formula & space group & functional & result \\
\hline
C$_9$H$_{14}$F$_6$N$_3$P & P-1, no. 2 & r2SCAN+rVV10 & enthalpy of formation -0.72 eV per atom \\
Y$_2$SiP & Cmcm, no. 63 & r2SCAN & real part of the dielectric constant at a wavelength of 633 nm 5.3; Im(ε) at 633 nm 11 \\
KCr$_3$S$_5$ & C2/m, no. 12 & r2SCAN & electron effective mass in a direction tilted 4 degrees from the a axis 2.0 m₀; conduction-band effective mass along b 2.1 m₀; conduction-band effective mass at 4° from the normal to the (001) plane 6.8 m₀ \\
C$_6$H$_{14}$S$_2$Te & P-1, no. 2 & r2SCAN+rVV10 & hole band mass in a direction inclined at 18° to [100] 5.1 m₀; effective hole mass 15° away from the [10−1] direction 7.3 m₀; hole effective mass m$_h$* at 5° from the b* axis 44 m₀ \\
Pd$_9$In$_2$Sb & P4/mmm, no. 123 & r2SCAN & K$_0$ 162 GPa \\
Ag$_5$Zn$_6$Ga & Immm, no. 71 & r2SCAN & reflectivity (450 nm) 72 %; reflectivity (550 nm) 75 %; reflectivity (633 nm) 75 %; reflectivity (650 nm) 75 % \\
Ni$_5$ZrO$_4$(BO$_3$)$_2$ & Pmc2$_1$, no. 26 & r2SCAN+U & effective mass of holes in the a direction 1.2 m₀ \\
Mg$_2$ZnGa$_2$ & Amm2, no. 38 & r2SCAN & shear modulus G 22.0 GPa; E 58.6 GPa; Poisson's ratio ν 0.33; calculated density 4.72 g/cm3; bulk modulus 57.1 GPa; A$_U$ 1.1 \\